According to DFT-r2SCAN, Ti5Ge2Bi (I4/mcm) has a closest Ti–Ge contact distance of 2.61 Å and a closest Ti–Bi contact distance of 2.85 Å.
At the r2SCAN+rVV10 level, CuNi2Te3 (P21/m) shows a closest Ni–Te contact distance of 2.41 Å and a closest Cu–Te contact distance of 2.52 Å.
At the DFT-r2SCAN level, HfCu2Zn (Fm-3m, #225) shows a closest Cu–Zn contact distance of 2.65 Å and a closest Hf–Cu contact distance of 2.65 Å.
According to r2SCAN+rVV10, Ca3SnBr8 (R-3m, #166) has a closest Ca–Br contact distance of 2.90 Å and a closest Sn–Br contact distance of 2.98 Å.
According to r2SCAN+U+rVV10, CrBr2 (C2/m, #12) has a closest Cr–Br contact distance of 2.55 Å.
At the r2SCAN+rVV10 level, Cs2Ag2TiSe4 (C222) shows a closest Ti–Se contact distance of 2.42 Å, a closest Ag–Se contact distance of 2.64 Å and a closest Cs–Se contact distance of 3.60 Å.
At the DFT-r2SCAN level, Hf8Si (I4/mmm, #139) shows a closest Hf–Si contact distance of 3.03 Å and a shortest Hf–Hf distance of 3.04 Å.
According to DFT-r2SCAN, Nb3Mn8Si (P3m1) has a shortest Mn–Mn distance of 2.37 Å, a closest Mn–Si contact distance of 2.79 Å, a closest Nb–Si contact distance of 2.79 Å and a closest Nb–Mn contact distance of 2.80 Å.
According to DFT-r2SCAN, YScMgGa (F-43m, #216) has a closest Sc–Mg contact distance of 3.07 Å, a closest Y–Ga contact distance of 3.07 Å and a closest Y–Mg contact distance of 3.07 Å.
According to r2SCAN+rVV10, Na2Sr3PaS6 (C2/m) has a closest Pa–S contact distance of 2.76 Å, a closest Na–S contact distance of 2.93 Å and a closest Sr–S contact distance of 2.93 Å.
At the DFT-r2SCAN level, Li5ScSn6 (P2/m, #10) shows a closest Li–Sn contact distance of 2.94 Å and a closest Sc–Sn contact distance of 3.08 Å.
According to DFT-r2SCAN, Rb2(O2)F6 (P1) has a shortest O–O distance of 1.16 Å, a shortest F–F distance of 1.63 Å, a closest O–F contact distance of 1.68 Å and a closest Rb–F contact distance of 2.79 Å.